| formula | system | functional | remark | dissociation energy at 0 K [eV] |
|---|---|---|---|---|
| the gas-phase dissociation ZrCpCl3⁺ → ZrCpCl2⁺ + Cl | - | ωB97M-V//ωB97X-D3(BJ) | not checked against measurements | 2.29 |
| the gas-phase dissociation RuH2(CO)4⁻ → RuH2(CO)3⁻ + CO | - | ωB97M-V//ωB97X-D3(BJ) | not checked against measurements | 0.16 |
| gas-phase dissociation HiPr-amd⁺ → CH3CHNC(CH3)NHCH(CH3)2 + CH3⁺ | parent molecule: N,N'-diisopropylacetamidine | ωB97M-V//ωB97X-D3(BJ) | not checked against measurements | 5.30 |
| gas-phase dissociation SnMe3(OCH2CF3)⁺ → SnMe2(OCH2CF3)⁺ + CH3 | - | ωB97M-V//ωB97X-D3(BJ) | not checked against measurements | 0.62 |
| ZrO2⁻(g) → ZrO(g) + O⁻(g) | - | ωB97M-V//ωB97X-D3(BJ) | not checked against measurements; a ground state's spin is unsure; spin-contaminated | 6.47 |
| Ge(OH)2⁺ + H dissociation pathway of isolated GeH(OH)2⁺ | - | ωB97M-V//ωB97X-D3(BJ) | not checked against measurements | 3.28 |
| the gas-phase dissociation SnF4(OH2)⁻ (in loosely held pieces) → SnF4⁻ + H2O | - | ωB97M-V//ωB97X-D3(BJ) | not checked against measurements | 0.49 |
| the gas-phase dissociation MgH(OiPr)⁻ → MgH⁻ + OiPr | - | ωB97M-V//ωB97X-D3(BJ) | not checked against measurements | 3.51 |
| the gas-phase dissociation SiH2(OMe)2⁺ → SiH2(OMe)⁺ + OCH3 | - | ωB97M-V//ωB97X-D3(BJ) | not checked against measurements | 2.01 |
| gas-phase dissociation VO(OiPr)3⁻ → VO(OiPr)2 + OiPr⁻ | - | ωB97M-V//ωB97X-D3(BJ) | not checked against measurements | 3.51 |
| gas-phase dissociation MgH(OMe)⁺ → MgH⁺ + OCH3 | - | ωB97M-V//ωB97X-D3(BJ) | not checked against measurements | 1.91 |
| gas-phase dissociation BMeCl2⁺ → BCl2 + CH3⁺ | - | ωB97M-V//ωB97X-D3(BJ) | not checked against measurements | 3.46 |
| the gas-phase dissociation Si(OMe)3(OtBu)⁺ → Si(OMe)2(OtBu)⁺ + OCH3 | - | ωB97M-V//ωB97X-D3(BJ) | not checked against measurements | 1.88 |
| NH3⁺ formation by elimination of neutral AlH from gas-phase AlH(NH3)⁺ | - | ωB97M-V//ωB97X-D3(BJ) | not checked against measurements | 4.01 |
| HfH3⁺ + H dissociation channel of the isolated, rearranged HfH4⁺ ion | - | ωB97M-V//ωB97X-D3(BJ) | not checked against measurements | 1.73 |
| YClBr⁺ + Cl dissociation pathway of isolated YCl2Br⁺ | - | ωB97M-V//ωB97X-D3(BJ) | not checked against measurements | 1.73 |
| gas-phase dissociation Ir(MeCp)(CO)⁻ → Ir(MeCp)⁻ + CO | - | ωB97M-V//ωB97X-D3(BJ) | not checked against measurements | 3.23 |
| gas-phase dissociation InH2Et⁺ → InH2 + C2H5⁺ | - | ωB97M-V//ωB97X-D3(BJ) | not checked against measurements | 2.31 |
| gas-phase dissociation WCl5(NEtMe)⁺ → WCl4(NEtMe) + Cl⁺ | - | ωB97M-V//ωB97X-D3(BJ) | not checked against measurements; the ion is at best metastable | 6.28 |
| gas-phase dissociation Ge(iPr)Cl3⁺ → GeCl3 + iPr⁺ | - | ωB97M-V//ωB97X-D3(BJ) | not checked against measurements | 0.65 |
| gas-phase dissociation AlMeBr2⁻ → AlMeBr⁻ + Br | - | ωB97M-V//ωB97X-D3(BJ) | not checked against measurements | 3.53 |
| breakup of the free negative ion HfCl(OH)2⁻ into Hf(OH)2⁻ and Cl fragments | - | ωB97M-V//ωB97X-D3(BJ) | not checked against measurements | 5.67 |
| anion bond dissociation (IF⁻ → F + I⁻, gas phase) | - | ωB97M-V//ωB97X-D3(BJ) | not checked against measurements | 1.87 |
| HfO⁺ + Br dissociation pathway of isolated HfOBr⁺ | - | ωB97M-V//ωB97X-D3(BJ) | not checked against measurements | 3.84 |
| CF3COF⁻(g) → CF2CFO(g) + F⁻(g) | parent molecule: trifluoroacetyl fluoride | ωB97M-V//ωB97X-D3(BJ) | not checked against measurements | 2.10 |
| the gas-phase dissociation PhNMe2⁺ → C7H8N (SMILES C[N]c1ccccc1) + CH3⁺ | parent molecule: N,N-dimethylaniline | ωB97M-V//ωB97X-D3(BJ) | not checked against measurements | 5.60 |
| loss of NH2 from gas-phase Zr(NH2)2⁺ to form Zr(NH2)⁺ | - | ωB97M-V//ωB97X-D3(BJ) | not checked against measurements | 4.33 |
| the gas-phase dissociation SbH3⁺ → SbH2 + H⁺ | - | ωB97M-V//ωB97X-D3(BJ) | not checked against measurements | 6.96 |
| loss of neutral OH from Ta(OH)4⁻ to form Ta(OH)3⁻ in the gas phase | - | ωB97M-V//ωB97X-D3(BJ) | not checked against measurements | 5.23 |
| the gas-phase dissociation GaMe2F⁺ → GaMeF + CH3⁺ | - | ωB97M-V//ωB97X-D3(BJ) | not checked against measurements | 3.36 |
| gas-phase dissociation TiCp(OH)3⁺ → TiCp(OH)2⁺ + OH | - | ωB97M-V//ωB97X-D3(BJ) | not checked against measurements | 2.40 |
| gas-phase dissociation InCl2(NEt2)⁺ → InCl(NEt2)⁺ + Cl | - | ωB97M-V//ωB97X-D3(BJ) | not checked against measurements; the ion is at best metastable | 2.88 |